LAK on r²SCAN geometries run on amorphous indium gallium zinc oxide with an atomic ratio of In:Ga:Zn = 3:1:1, O atom (bonded to 1 In, 1 Ga and 1 Zn; 3.16 Å from the defect) at an O vacancy holding two H (charge +2; as one H on metal and a hydroxyl; the missing O was bonded to 1 In and 3 Zn; nearest metals In at 2.0 Å, Zn at 2.1 Å, Zn at 2.3 Å, Zn at 2.8 Å and Zn at 3.1 Å) (remark: such values missed their lab check; a learned potential made the glass) finished: ¹⁷O QCC (C_Q) = 4.22 MHz
r²SCAN with semicore states run on low-density a-InGaZnO4 (ρ = 4.75 g/cm³), O atom (bonded to 3 In at 2.03 to 2.13 Å), no defects, quench #2 (remark: such values missed their lab check; a learned potential made the glass) finished: ¹⁷O QCC (C_Q) = 5.84 MHz
LAK on r²SCAN geometries run on amorphous oxide of Ga and Zn in the atomic ratio 2:1, O atom (bonded to 1 Ga and 3 Zn; 2.77 Å from the defect) at interstitial H (charge +1; as a hydroxyl; nearest metals Zn at 2.2 Å, Zn at 2.4 Å, Zn at 2.5 Å, Ga at 2.7 Å and Zn at 2.9 Å) (remark: such values missed their lab check; a learned potential made the glass) finished: ¹⁷O QCC (C_Q) = -3.85 MHz
HSE06 on r²SCAN geometries run on amorphous indium gallium zinc oxide with an atomic ratio of In:Ga:Zn = 1:3:6, O atom (bonded to 1 In, 1 Ga and 2 Zn; 3.37 Å from the defect) at an O vacancy (charge +2; the missing O was bonded to 1 Ga and 3 Zn; nearest metals Zn at 2.1 Å, Ga at 2.3 Å, Zn at 2.5 Å, Zn at 2.6 Å and Zn at 3.1 Å) (remark: such values missed their lab check; a learned potential made the glass; includes a lasting rearrangement of the glass) finished: ¹⁷O QCC (C_Q) = -2.94 MHz